amorphous oxide of In and Ga in the atomic ratio 2:1, In atom (bonded to 6 O; to 7 O without the defect; 2.41 Å from the defect) at an O vacancy (charge +2; the missing O was bonded to 4 In; nearest metals In at 2.1 Å, In at 2.2 Å, In at 2.4 Å, In at 2.7 Å and In at 3.2 Å) by HSE06 on r²SCAN geometries (remark: such values missed their lab check, which had only other elements; a learned potential made the glass) => C_Q(¹¹⁵In) -188 MHz